DFT results

| Compound | Symmetry | Method | Result |
|---|---|---|---|
| Ga<sub>3</sub>Ge<sub>2</sub>O<sub>14</sub>Sr<sub>3</sub>Ta | P321 | r2SCAN shifted to the HSE06 gap | refractive index at 589 nm (across c) 1.81; refractive index at 589 nm (along c) 1.87 |
| AgAsBaS<sub>4</sub> | I-4 | r2SCAN+rVV10 shifted to the HSE06 gap | refractive index at 589 nm (across c) 2.53; refractive index at 589 nm (along c) 2.27 |
| BiCa<sub>3</sub>Sb | Pmmn | r2SCAN shifted to the HSE06 gap+SOC | refractive index at 589 nm (along a) 3.76; refractive index at 589 nm (along b) 3.80; refractive index at 589 nm (along c) 4.12 |
| InO<sub>8</sub>P<sub>2</sub>Ta | C2/m | r2SCAN shifted to the HSE06 gap | refractive index at 589 nm (along b) 1.84; refractive index at 589 nm (at 19° from a) 1.85; refractive index at 589 nm (at 21° from c) 1.89 |
| AgInSTe | I2<sub>1</sub>2<sub>1</sub>2<sub>1</sub> | r2SCAN+rVV10 shifted to the HSE06 gap | refractive index at 589 nm (along a) 3.06; refractive index at 589 nm (along b) 3.09; refractive index at 589 nm (along c) 3.00 |
| C<sub>20</sub>H<sub>26</sub>CdN<sub>4</sub>O<sub>12</sub>S<sub>2</sub> | P-1 | r2SCAN+rVV10 shifted to the HSE06 gap | refractive index at 589 nm (at 14° from a) 1.56; refractive index at 589 nm (at 23° from b) 1.83; refractive index at 589 nm (at 38° from c) 1.93 |
| BaSrMgSbAs | Cmc21 | r2SCAN+rVV10 shifted to the HSE06 gap | refractive index at 589 nm (along a) 3.66; refractive index at 589 nm (along b) 3.44; refractive index at 589 nm (along c) 3.67 |
| AgF<sub>3</sub>Pd | P2<sub>1</sub>/m | r2SCAN shifted to the HSE06 gap | refractive index at 589 nm (at 45° from a) 1.98; refractive index at 589 nm (along b) 2.14; refractive index at 589 nm (at 38° from c) 2.20 |
| CdAlSbS | R3m | r2SCAN+rVV10 shifted to the HSE06 gap | refractive index at 589 nm (across c) 2.98; refractive index at 589 nm (along c) 3.10 |
| Ruddlesden-Popper Mn<sub>2</sub>O<sub>7</sub>Sr<sub>3</sub> | - | r2SCAN+U shifted to the HSE06 gap | refractive index at 589 nm (across c) 2.62; refractive index at 589 nm (along c) 2.51 |
| C<sub>12</sub>H<sub>13</sub>NO<sub>8</sub> | P-1 | r2SCAN+rVV10 shifted to the HSE06 gap | refractive index at 589 nm (nearly perpendicular to the bc plane) 1.53; refractive index at 589 nm (at 30° from c) 1.80; refractive index at 589 nm (at 24° from b) 1.85 |
| Ag2Hf3OF12 | R-3m | r2SCAN shifted to the HSE06 gap | refractive index at 589 nm (across c) 1.66; refractive index at 589 nm (along c) 1.68 |
| RbHgFe2Cl8 | C2/m | r2SCAN+U+rVV10 shifted to the HSE06 gap | refractive index at 589 nm (at 3° from a) 0.89; refractive index at 589 nm (along b) 0.91; refractive index at 589 nm (nearly perpendicular to the ab plane) 1.92 |
| AlCd<sub>2</sub>NaS<sub>4</sub> | I-42m | r2SCAN shifted to the HSE06 gap | refractive index at 589 nm (across c) 2.23; refractive index at 589 nm (along c) 2.20 |
| ILaTl | P-3m1 | r2SCAN shifted to the HSE06 gap+SOC | refractive index at 589 nm (across c) 3.68; refractive index at 589 nm (along c) 3.35 |
| Al<sub>3</sub>NO<sub>3</sub> | R-3m | r2SCAN shifted to the HSE06 gap | refractive index at 589 nm (across c) 1.81; refractive index at 589 nm (along c) 1.82 |
| Cs<sub>2</sub>O<sub>7</sub>Pb<sub>2</sub>Ti<sub>2</sub> | P-3m1 | r2SCAN shifted to the HSE06 gap | refractive index at 589 nm (across c) 2.00; refractive index at 589 nm (along c) 1.90 |
| LiAc2RuO6 | C2/m | r2SCAN shifted to the HSE06 gap | refractive index at 589 nm (nearly perpendicular to the bc plane) 2.41; refractive index at 589 nm (at 45° from b) 2.42; refractive index at 589 nm (at 45° from c) 2.46 |
| C30H26CuN4O4 | P-1 | r2SCAN+rVV10 shifted to the HSE06 gap | refractive index at 589 nm (at 28° from a) 1.67; refractive index at 589 nm (at 10° from b) 1.70; refractive index at 589 nm (at 26° from c) 1.95 |
| AgCa<sub>2</sub>F<sub>6</sub> | P-1 | r2SCAN shifted to the HSE06 gap | refractive index at 589 nm (at 41° from b) 1.51; refractive index at 589 nm (at 52° from a) 1.63; refractive index at 589 nm (at 42° from c) 1.72 |
| La2AtBr5 | Pm | r2SCAN+rVV10 shifted to the HSE06 gap | refractive index at 589 nm (at 3° from a) 2.14; refractive index at 589 nm (nearly perpendicular to the ab plane) 2.20; refractive index at 589 nm (along b) 2.22 |
| BiFI<sub>2</sub> | Immm | r2SCAN shifted to the HSE06 gap+SOC | refractive index at 589 nm (along a) 4.12; refractive index at 589 nm (along b) 2.08; refractive index at 589 nm (along c) 3.51 |
| Ba2CaIn2P4 | C2/m | r2SCAN+rVV10 shifted to the HSE06 gap | refractive index at 589 nm (at 18° from c) 3.54; refractive index at 589 nm (along b) 3.57; refractive index at 589 nm (at 37° from a) 3.79 |
| BiIn<sub>3</sub>S<sub>6</sub> | P2<sub>1</sub>/m | r2SCAN shifted to the HSE06 gap+SOC | refractive index at 589 nm (at 9° from a) 3.42; refractive index at 589 nm (nearly perpendicular to the ab plane) 3.54; refractive index at 589 nm (along b) 3.65 |
| F<sub>12</sub>MnNa<sub>6</sub> | P-1 | r2SCAN+U shifted to the HSE06 gap | refractive index at 589 nm (at 38° from c) 1.45; refractive index at 589 nm (at 42° from a) 1.61; refractive index at 589 nm (at 36° from b) 2.86 |
| C<sub>11</sub>H<sub>8</sub>FN<sub>3</sub>O | Pc | r2SCAN+rVV10 shifted to the HSE06 gap | refractive index at 589 nm (along b) 1.65; refractive index at 589 nm (at 5° from c) 1.94; refractive index at 589 nm (nearly perpendicular to the bc plane) 2.11 |
| F<sub>6</sub>LiNaPt | P-31c | r2SCAN shifted to the HSE06 gap | refractive index at 589 nm (across c) 1.62; refractive index at 589 nm (along c) 1.60 |
| CdCl<sub>6</sub>KNd | P-31c | r2SCAN+rVV10 shifted to the HSE06 gap | refractive index at 589 nm (across c) 1.73; refractive index at 589 nm (along c) 1.71 |
| SrZrN2 | I41/amd | r2SCAN shifted to the HSE06 gap | refractive index at 589 nm (across c) 2.88; refractive index at 589 nm (along c) 3.26 |
| Rb2Pd3US6 | Fmmm | r2SCAN shifted to the HSE06 gap | refractive index at 589 nm (along a) 2.33; refractive index at 589 nm (along b) 2.43; refractive index at 589 nm (along c) 2.37 |
| Ba<sub>2</sub>La<sub>2</sub>O<sub>12</sub>W<sub>2</sub>Zn | R-3 | r2SCAN shifted to the HSE06 gap | refractive index at 589 nm (across c) 2.21; refractive index at 589 nm (along c) 2.12 |
| Gd<sub>2</sub>S<sub>5</sub>U | Pnma | r2SCAN shifted to the HSE06 gap | refractive index at 589 nm (along a) 2.94; refractive index at 589 nm (along b) 2.95; refractive index at 589 nm (along c) 3.01 |